Formula  Symmetry  System  Functional  Remark  Ballistic conductance per area (across the (0001) plane) [×10¹⁵ S/m²]  Ballistic conductance per area (across the (10-10) plane) [×10¹⁵ S/m²]  Ballistic conductance per area (across the (11-20) plane) [×10¹⁵ S/m²]  Ballistic conductance per area (across the (10-11) plane) [×10¹⁵ S/m²]
trigonal palladium ditelluride  P-3m1, no. 164  r2SCAN-relaxed structure  PBEsol  without dispersion, so weakly bound layers or chains may lie too far apart  0.525  0.567  0.571  0.552